Calculations on P2 Pb3 Se6 (space group P-3) (-1% uniaxial strain along [1-100]) with SevenNet-l3i5 (machine-learned potential) yield a volume of 29.6 Å³ per atom.